Calculated properties

HISS run on BaScAs (101) in P4/nmm, 15.9 Å thick layer (remark: doubtful: it includes the strain energy of another functional's geometry) finished: γ_surf = 0.87 J/m²
LDA run on TiPo (10-10) in P6_3/mmc, 12.9 Å thick layer finished: γ_surf = 0.56 J/m²
PBEsol run on KOsF6 (11-20) in R-3, 7.5 Å thick layer finished: γ_surf = 0.05 J/m²
r2SCAN run on TbPtP in P-6m2, (11-20) surface, 4.1 Å film finished: γ_surf = 1.40 J/m²
r2SCAN run on RhPdZnGa (110) in F-43m, 8.5 Å thick layer finished: γ_surf = 1.39 J/m²
HSE06 run on Sr2Nb2O7 (110) in C2/m, 16.9 Å thick layer finished: γ_surf = 0.52 J/m²
r2SCAN-L run on Mg3YZn3 (0001) in P6_3/m, 9.1 Å thick layer (remark: doubtful: it includes the strain energy of another functional's geometry) finished: γ_surf = 0.88 J/m²
HISS run on In2AlSb3 (100) in Pmmn, 10.0 Å thick layer (remark: doubtful: it includes the strain energy of another functional's geometry) finished: γ_surf = 0.35 J/m²
PBEsol run on Cd2In2O5 (11-20) in R3m, 5.3 Å thick layer finished: γ_surf = 0.93 J/m²
r2SCAN run on MnFeAl2 (100) in I-4m2, 7.2 Å thick layer (remark: doubtful: it includes the strain energy of another functional's geometry) finished: γ_surf = 1.92 J/m²
r2SCAN run on IrRhZnGa (110) in F-43m, 4.2 Å thick layer finished: γ_surf = 2.00 J/m²
LDA run on Ru3GaAl2 (010) in Cmmm, 12.6 Å thick layer (remark: doubtful: it includes the strain energy of another functional's geometry) finished: γ_surf = 2.71 J/m²
SCAN run on MgCdS2 in Pna21, (100) surface, 3.5 Å film (remark: doubtful: it includes the strain energy of another functional's geometry) finished: γ_surf = 0.43 J/m²
HSE06 run on Cu2CdGeS3Se in Cm, (010) surface, 11.7 Å film finished: γ_surf = 0.49 J/m²
SevenNet-0 (machine-learned potential) run on Ca6O5F in C2/m, (010) surface, 15.2 Å film finished: γ_surf = 0.72 J/m²
PBEsol run on Au4Ag3Sn2 (110) in C2/m, 7.7 Å thick layer finished: γ_surf = 0.87 J/m²
PET-OMat-S (machine-learned potential) run on YPtNi in P-62m, (10-10) surface, 11.7 Å film finished: γ_surf = 1.46 J/m²
EAM (force field) run on Co5Pt6Ni (001) in Immm, 11.3 Å thick layer finished: γ_surf = 2.55 J/m²
r2SCAN run on WTiSi2C4 in P3m1, (11-20) surface, 6.3 Å film finished: γ_surf = 2.18 J/m²
PBEsol run on PdAu3In3Sn3 (11-20) in P3m1, 4.4 Å thick layer finished: γ_surf = 0.79 J/m²
PBEsol run on PtBi2 in Pnnm, (100) surface, 11.2 Å film finished: γ_surf = 1.09 J/m²
optB88-vdW run on Hf4Se (100) in I-42d, 16.5 Å thick layer (remark: doubtful: it includes the strain energy of another functional's geometry) finished: γ_surf = 1.72 J/m²
LDA run on LiSrBi (100) in Pnma, 16.2 Å thick layer (remark: doubtful: it includes the strain energy of another functional's geometry) finished: γ_surf = 0.91 J/m²
PBEsol run on HfNi3Ge2 (10-10) in P6_3/mmc, 10.5 Å thick layer finished: γ_surf = 1.87 J/m²
r2SCAN run on FeRhS4 (010) in P2_1/c, 5.5 Å thick layer (remark: doubtful: it includes the strain energy of another functional's geometry) finished: γ_surf = 0.73 J/m²
PBEsol run on Zr4AuGa (101) in P4/mcc, 4.2 Å thick layer finished: γ_surf = 1.77 J/m²
HSE06 run on RhNi5Cu6 (001) in P2/m, 18.4 Å thick layer (remark: doubtful: it includes the strain energy of another functional's geometry) finished: γ_surf = 0.75 J/m²
r2SCAN run on AuSnBi (11-20) in P3m1, 6.3 Å thick layer (remark: doubtful: it includes the strain energy of another functional's geometry) finished: γ_surf = 0.55 J/m²
LDA run on Pb6Se5Te (010) in C2/m, 6.5 Å thick layer (remark: doubtful: it includes the strain energy of another functional's geometry) finished: γ_surf = 0.71 J/m²
r2SCAN+D3(BJ)+SOC run on YPt2Al (11-20) in R-3m, 8.7 Å thick layer finished: γ_surf = 1.87 J/m²
WC run on Mg4RhCu in I422, (100) surface, 6.3 Å film (remark: doubtful: it includes the strain energy of another functional's geometry) finished: γ_surf = 1.48 J/m²
LDA run on Sc2NiAl (110) in P4/mmm, 11.3 Å thick layer (remark: doubtful: it includes the strain energy of another functional's geometry) finished: γ_surf = 1.60 J/m²